Calculated properties

Ba2Mg4ZnIn3 [No. 115]; DFT (r2SCAN); imaginary dielectric function ε2 (interband only) at 0.5 eV: 57; imaginary dielectric function ε2 (interband only) at 0.75 eV: 37; imaginary dielectric function ε2 (interband only) at 1 eV: 31; imaginary dielectric function ε2 (interband only) at 1.25 eV: 19; imaginary dielectric function ε2 (interband only) at 1.5 eV: 12; imaginary dielectric function ε2 (interband only) at 2 eV: 13
Sc6Cu5Ag [No. 65]; DFT (r2SCAN); L* (CIELAB colour): 68; a*: 8; CIE b*: 10; chroma in the CIE L*a*b* colour space: 13
PbCu2GeS4 [I-42m]; DFT (r2SCAN); Pb 6s orbital occupancy per atom: 2.0; DOS-weighted average of E − E_VBM over occupied Pb 6s states: -7.86 eV; Pb 6p orbital occupancy per atom: 1.5; Cu 3d orbital occupancy per atom: 9.8; DOS-weighted average of E − E_VBM over occupied Cu 3d states: -1.84 eV; Ge 4s orbital occupancy per atom: 1.2
Sr2Ag3Sn2 [No. 12]; DFT (r2SCAN); density of states at the Fermi level with spin-orbit coupling: 0.24 per eV per atom
Mn5Fe3 [No. 65]; DFT (r2SCAN); volume scaling exponent of the magnetic moment: 0.76; bulk modulus of elasticity: 119 GPa
AgHg3Cl8 [No. 2]; r²SCAN+rVV10; Ag 4d orbital occupancy per atom: 9.5; DOS-weighted average of E − E_VBM over occupied Ag 4d states: -3.16 eV; Hg 5d orbital occupancy per atom: 9.9; DOS-weighted average of E − E_VBM over occupied Hg 5d states: -5.63 eV; Cl 3p orbital occupancy per atom: 5.5; DOS-weighted average of E − E_VBM over occupied Cl 3p states: -2.18 eV
Y3HfP4 [Cmmm]; DFT (r2SCAN); L* (CIELAB colour): 66; a*: -3; CIE b*: -3; chroma in the CIE L*a*b* colour space: 4
Cu3TaTe3Se [No. 160]; r²SCAN+rVV10; valence-band separation Ev1 − Ev2: 0.13 eV
Ca4CuP3 [No. 194]; r²SCAN shifted to the HSE06 gap; calculated absorption edge offset above Eg: 0.57 eV; threshold energy for direct absorption of 10 per micrometer: 2.30 eV; direct optical absorption coefficient α at λ = 589 nm: 4.9 per μm; ideal solar cell efficiency for a 0.5 μm thick absorber with direct absorption only: 16.2 %
RbMnInI4 [P21/m]; r²SCAN+U+rVV10; magnitude of the Mn spin magnetic moment with spin-orbit coupling: 4.48 μB
MgPt7Sb2 [No. 139]; DFT (r2SCAN); V/N: 18 Å³/atom
MgRh14Ir [No. 123]; DFT (r2SCAN); V/N: 14 Å³/atom
NH4HPO3F [No. 2]; r²SCAN + SOC; spin-splitting energy ΔE (VB): 0.00 meV; linear-in-k valence-band spin-splitting parameter: 0.00 eV Å; energy separation of the spin-split conduction bands: 0.00 meV; k-linear conduction-band spin-splitting coefficient: 0.00 eV Å
Sr6Al7O16 [No. 220]; DFT (r2SCAN); mean Bader atomic volume of strontium: 20.7 Å^3; mean Bader atomic volume of aluminum: 3.6 Å^3; mean Bader atomic volume of oxygen: 20.1 Å^3
C4H5IN4O2 [No. 2]; r²SCAN+rVV10; energy above the convex hull: 515 meV per atom; cohesive energy (E_coh): 4.29 eV atom⁻¹; calculated density: 2.43 g/cm³; formation energy per atom including spin-orbit coupling: 0.016 eV atom⁻¹
NaGdPo2 [No. 166]; r²SCAN+rVV10; average partial charge on sodium by Bader partitioning: 0.85 e; average partial charge on gadolinium by Bader partitioning: 1.70 e; average partial charge on polonium by Bader partitioning: -1.27 e
C3H6N7NaO2 [No. 15]; r²SCAN+rVV10; electron effective mass at 4° from the c axis: 9.1 m0; electron effective mass along [010]: 12 m0; electron effective mass at 4° from the normal to the bc plane: 14 m0
AcAsO [No. 63]; DFT (r2SCAN); average partial charge on actinium by Bader partitioning: 2.14 e; average partial charge on arsenic by Bader partitioning: -0.69 e; average partial charge on oxygen by Bader partitioning: -1.45 e
InAlSe2 [No. 15]; r²SCAN+rVV10; average partial charge on indium by Bader partitioning: 0.62 e; average partial charge on aluminum by Bader partitioning: 2.22 e; average partial charge on selenium by Bader partitioning: -1.42 e
weberite-type Ho3TaO7; r²SCAN shifted to the HSE06 gap; RI at 589 nm (along a): 2.04; index of refraction for b-polarized light (589 nm): 2.04; refractive index n in the crystallographic c direction at λ = 589 nm: 1.98
TiNbS4 [No. 10]; r²SCAN+rVV10; imaginary dielectric function ε2 (interband only) at 3 eV: 2.8; imaginary dielectric function ε2 (interband only) at 5 eV: 10
Mg3Ru2RhSn3 [P-62m], 99Ru Mössbauer spectrum; DFT (r2SCAN); δ(Ru) relative to metallic Ru: -0.64 mm/s; quadrupole coupling eQV_zz at the Ru site: 0.41 mm/s; electric field gradient Vzz at Ru: 5.29 ×10²¹ V/m²; electric field gradient asymmetry η at the ruthenium nucleus: 0.00
SnCl4·5H2O [No. 15]; r²SCAN+rVV10; mean Bader atomic volume of tin: 11.6 Å^3; mean Bader atomic volume of oxygen: 16.7 Å^3; mean Bader atomic volume of hydrogen: 1.8 Å^3; mean Bader atomic volume of chlorine: 32.2 Å^3
C11H12ClNO4 [P-1]; r²SCAN+rVV10; energy above the convex hull: 160 meV per atom; cohesive energy (E_coh): 4.92 eV atom⁻¹; calculated density: 1.59 g/cm³